Simulation summary

Within PET-OMat-S (machine-learned potential), Ta2FeMo2Ni (C2/m) is found to have a polycrystalline shear wave velocity of 2.546 km s⁻¹ and a Debye temperature from elastic constants of 345.2 K. Within TASK, CaAl2Te4 (I422) is found to have a calculated minimum direct energy gap of 2.779 eV. HgMg5S3Se3 (P3m1) was studied in BEEF-vdW, where its hole effective mass mh* harmonically averaged over directions equals 0.534 m0. GaNbO4 (C2/m) was studied in SevenNet-l3i5+D3(BJ) (machine-learned potential), where its heat of formation equals -2.26 eV/atom. Al2SnI6 (R3) was studied in SevenNet-0+D3(BJ) (machine-learned potential), where its Γ-point frequency of the computational cell's topmost phonon branch equals 421.7 cm-1. Within r2SCAN+D3(BJ), 1T-HfSe2 (P-3m1) (-1.6% strain applied along the [1-100] axis) is found to have a softest optical mode frequency at q = 0 (negative if unstable) of 103.7 cm-1. Within DD-r2SCANH+SOC, RbBaBO3 (C2/m) is found to have a calculated minimum direct energy gap of 6.647 eV. Within r2SCAN, Zr8Pt2AgAu (I4/mmm) (-1.6% (100) biaxial strain) is found to have a c of 21.86 Å, a mass per unit volume of 9.705 g/cm³, an average nearest-neighbor distance of 2.896 Å, a distance from gold to the closest atom in its first coordination shell of 2.948 Å, a d_max from Au to its first coordination shell of 3.341 Å and a strain perpendicular to the (100) plane of 1.781 %. Within GAM, Sr3Zn2P4 (C2/m) (using the Ba3Zn2P4 cell parameters) is found to have a calculated energy band gap of 0.00 eV. Within r2SCAN+D3(BJ), Ba3Y4O9 (R3) (remark: doubtful: it includes the strain energy of another functional's geometry) is found to have a heat of formation of -3.52 eV/atom. Within TASK, CaThI2Br4 (C2) (remark: doubtful) is found to have a conduction-band effective mass of 9.15 m0. Within vdW-DF-C09, rock salt InP (-1% (110) biaxial strain) is found to have a mean density of states in a window of roughly ±0.2 eV centred on EF of 0.549 states/eV per atom, a mean magnitude of the group velocity on the Fermi surface of 7.402 10⁵ m/s, a ΔE vs. the undeformed cell of 2.038 meV/atom and a mean in-plane normal stress in the tension-positive convention of -1.567 GPa. Within HSE06, VGe (P213) is found to have a mean atomic volume of 14.0 A^3/atom. Within MACE-MPA-0 (machine-learned potential), Ta2Pd (P4/nmm) is found to have a softest optical mode frequency at q = 0 (negative if unstable) of 76.29 cm-1. Within PBEsol, LaSeF (P-6m2) is found to have a Γ-point frequency of the computational cell's topmost phonon branch of 338.7 cm-1. Within WC, MgLaIr2Ge2 (P-3m1) is found to have a mean density of states in a window of roughly ±0.2 eV centred on EF of 0.513 states/eV per atom.